CSi₃ (Imm2, #44), biaxially strained by -4.5% in the (001) plane; WC; density of states within about 0.2 eV of the Fermi energy: 0.222 states/eV per atom
Al₄As₂PSb (R3m, #160); r2SCAN meta-GGA; crystallographic density Dx: 3.580 g cm⁻³; average nearest-neighbor distance: 2.454 Å; lattice parameter along the a axis: 4.064 Å; c lattice constant: 39.94 Å; mean distance d_avg of the 4 nearest atoms from the Al site: 2.494 Å
IrSn₂ (I4/mcm, #140); HSE06 hybrid DFT; calculated electronic band gap: 0.0 eV; vs lab value: IrSn2 (Fm-3m): band gap 0 eV (a metal, no gap)
GaZn₂ (P3̄m1, #164); DFT (PBEsol); cell volume per atom: 15 Å^3/atom